Computed values

According to r2SCAN+rVV10, a surface N atom (bonded to 2 Si, and to Hf of the adsorbate; 1.5 Å below the adsorbate-free surface's top heavy atom) beside the adsorbed product of the step Hf-N-H* + TaCl5 → Hf-N-TaCl4* + HCl (earlier: HfCl4 binds at N-H and loses Cl as HCl, then NH3 replaces the grafted group's Cl with NH2, releasing HCl (three times)) on (0001) face of beta-Si3N4 bearing 6.0 NH2 and 6.0 NH species per square nanometre (surface concentration Γ = 0.67 nm⁻²) (remark: the product may have lower forms) has an internuclear distance of the nitrogen-silicon bond of 1.69 Å and a N–Hf bond length to the adsorbate of 2.10 Å.